Calculated properties

- HfPtS2Se2 (space group P-3m1), neutral Pt-on-Se antisite, 24-atom cell, from the pure elements: HSE06 (remark: doubtful: it includes the strain energy of another functional's geometry) defect formation energy 1.5 eV
- MgTi4InC2 (space group P-6m2), neutral Ti on the In site (Ti_{In}), 32-atom supercell, referenced to the pure elements: TM (remark: doubtful: it includes the strain energy of another functional's geometry) defect formation energy 1.2 eV
- LaPd6Cu6 (space group C2/m), neutral Pd vacancy (V_{Pd}) (site 1 of 3), 26-atom supercell, referenced to the pure elements: PET-OMAD-S (machine-learned potential) defect formation energy 1.3 eV
- CaPt3B (space group P-31m), neutral Ca vacancy (14-fold site), 30-atom cell, from the pure elements: PET-OMat-S (machine-learned potential) defect formation energy 1.7 eV
- LiMgN (space group F-43m), neutral Li vacancy, 48-atom cell, from the pure elements: PBEsol defect formation energy 2.0 eV
- Pb7Bi4Se13 (space group P-1), neutral Se vacancy (site 7 of 7), 48-atom cell, from the pure elements: PBEsol defect formation energy 1.7 eV
- Ga8TeSe6S (space group P3m1), neutral Ga vacancy (site 3 of 8), 48-atom cell, from the pure elements: HSE06+D3(BJ) (remark: doubtful: it includes the strain energy of another functional's geometry) defect formation energy 1.8 eV
- HfZr5N3 (space group Cmmm), neutral Zr vacancy (site 4 of 4), 36-atom cell, from the pure elements: r²SCAN+SOC (remark: doubtful: it includes the strain energy of another functional's geometry) defect formation energy 4.1 eV